Computed values

r2SCAN+SOC predicts that MgHf2In in P4/mmm, No. 123 has a theoretical band gap of 0.0 eV.

DFT-PBEsol predicts that Hf2ZnN in R-3m, No. 166 has a theoretical band gap of 0.0 eV.

WC gives NaTbSe2 in R-3m a theoretical band gap of 0.0 eV.

rev-vdW-DF2 gives a nanosheet of GeSb2Se4 (two layers, parallel, Se over Se) a theoretical band gap of 0.0 eV.

LDA (VWN) predicts that Ti2Ru3Sb2 in R3m, No. 160 has a theoretical band gap of 0.3 eV.

SCAN+rVV10 predicts that L12 Ni3Ge in Pm-3m has a theoretical band gap of 0.0 eV.

HSE06@PBE predicts that CsGeI3 in R3m (remark: doubtful: the k-mesh, or the interpolation on it, may be too coarse) has a theoretical band gap of 1.0 eV. Experiment gives it a band gap of 1.6 eV.

hybrid DFT (HSE06) predicts that ordered Ni2Al0.5Ga0.5SiGe2 in P1, No. 1 (2 + 2 superlattice) has a theoretical band gap of 0.0 eV.

hybrid DFT (HSE06) gives BaLaLuO2 in P4/mmm, No. 123 (1 + 1 superlattice) a theoretical band gap of 0.0 eV.

vdW-DF-C09 predicts that YGa2 in C2/m has a theoretical band gap of 0.0 eV. Experiment gives YGa2 (C32, P6/mmm) a band gap of 0 eV (a metal, no gap).

hybrid DFT (HSE06) gives Ba2CuO3 in Immm, No. 71 a theoretical band gap of 0.0 eV.

DFT (r2SCAN) gives ordered Y2CSe0.5S0.5 in R3m, No. 160 (1 + 1 superlattice) a theoretical band gap of 0.7 eV.

DFT (LDA) predicts that a nanosheet of CdBr2 (two layers, turned 180°, Br over Br) has a theoretical band gap of 3.0 eV.

N12-SX predicts that a nanosheet of Sc2Se3 (two layers, turned 180°, Se over a deeper Se) has a theoretical band gap of 2.3 eV.

r2SCAN+D3(BJ) predicts that a nanosheet of Po2Bi2S (two layers, parallel, Po over Bi) has a theoretical band gap of 0.7 eV.

B3LYP predicts that In2NbVO8 in Amm2, No. 38 (1 + 1 superlattice) has a theoretical band gap of 5.0 eV.

PBEsol+DMFT predicts that CrIrCo in P21/m has a theoretical band gap of 0.0 eV.

SCAN+rVV10 predicts that V2RuPt in Pmmm (4 + 4 superlattice) has a theoretical band gap of 0.0 eV.

hybrid DFT (HSE06) predicts that ZrHf2Se in Cmcm, No. 63 has a theoretical band gap of 0.0 eV.

hybrid DFT (HSE06) predicts that NbN in P-62m, No. 189 has a theoretical band gap of 0.0 eV. Experimentally, NbN (phase not stated) has a band gap of 0 eV (a metal, no gap).

HLE16 predicts that PbSeS in P2/m (1 + 1 superlattice) has a theoretical band gap of 1.3 eV.

revTPSS predicts that SrPt3B in P4mm, No. 99 has a theoretical band gap of 0.0 eV.

r2SCAN+SOC predicts that Mg2Ag3In in P-3m1, No. 164 has a theoretical band gap of 0.0 eV.

DFT (LDA) predicts that Zn2CrWN4 in P3m1, No. 156 (1 + 1 superlattice) has a theoretical band gap of 0.0 eV.